* the reaction SiH3SiH2* → SiH3* + SiH2* on Si-terminated C54-TiSi2(111): harmonic transition-state theory on rev-vdW-DF2 (remark: this method missed its lab check on barriers) lg(k_fwd/s⁻¹) at 200 °C 10.4, lg(k_fwd/s⁻¹) at 300 °C 10.8, lg(k_fwd/s⁻¹) at 400 °C 11.0, log10 of the backward rate constant in site⁻¹ s⁻¹ at 300 °C and unit coverages 9.4
* OH-terminated amorphous HfO2 (6.7 OH nm⁻²), reaction O-[C3H9Si]* + Hf(NMe2)4 → O-Hf(NMe2)3* + [C3H9Si]NMe2 (Hf(NMe2)4 = tetrakis(dimethylamido)hafnium) at a full inhibitor layer of chlorotrimethylsilane (bound by SiMe3Cl + H* → SiC3H9* + HCl; 2.5 per nm²), less one molecule per cell,, 1.19 nm² cell: rev-vdW-DF2//r2SCAN+rVV10 (remark: not checked against measurements; one patch of a glass that a learned potential made; other bonds change too) reaction energy from the separated reactants to the adsorbed products -1.17 eV, ΔE, separated reactants → separated products -0.54 eV
* process CH2SiH3(g) + e⁻ → SiH3CH⁺(g, rearranged) + H(g) + 2e⁻, parent molecule: silylmethyl radical: CCSD(T)//ωB97X-D3(BJ) (remark: not checked against measurements) reaction threshold energy from thermochemistry at 0 K 11.12 eV
* dissociation of adsorbed CF4 into adsorbed CF3 and F on Ir(211): optB88-vdW//rev-vdW-DF2 (remark: not checked against measurements) surface reaction energy ΔE, each adsorbate in its own cell -0.99 eV